When NiHg [Pm-3m] (compare: mixture) is calculated with DFT-LDA, the calculated Eg (LDA) is 0.00 eV.